According to r2SCAN+rVV10, the reaction HfCp(OMe)3 → C8H13HfO3* + H* (by C-H scission; HfCp(OMe)3 = (cyclopentadienyl)trimethoxohafnium) on bare Co(0001) surface (slab cell with a surface area of 0.84 nm²) (remark: crowded by its periodic images) has a transition-state Bader charge of the reacting Co atom of 0.11 e, a transition-state Bader charge of the reacting C atom of -0.34 e and a transition-state Bader charge of the reacting H atom of -0.12 e.